r2SCAN+rVV10 gives TlYMnSe3 [Cmcm, #63] a sizes of spin moments (with spin-orbit coupling, Mn) of 4.10 μB.
r2SCAN+rVV10 gives K3NpZr2Te6 [P-1, #2] a sizes of spin moments (with spin-orbit coupling, Np) of 3.70 μB, a sizes of spin moments (with spin-orbit coupling, Zr) of 0.54 μB and a net spin moment (with spin-orbit coupling) of 5.77 μB per formula unit.